First-principles data

clean Ta(110) surface after uptake of 4.3 O atoms/nm², reaction O(g) → O(surface), 0.92 nm² supercell; r2SCAN+rVV10 (remark: this method missed its lab check); mean reaction energy (from zero up to this coverage) -8.23 eV